First-principles data

Hf3SiO8 (space group P-43m) / r2SCAN+rVV10 / modulus of rigidity 103 GPa / tensile modulus 272 GPa